Compound; Case; Method; Remark; Most favourable monolayer density in terms of energy per molecule (of 3.58, 4.09 and 4.77) [molecules/nm²]
bare Mo(110); ordered monolayer of the amine C6H7N (R-NH2 → RNH2*, R = phenyl); rev-vdW-DF2; this kind of calculation missed its lab check; 3.58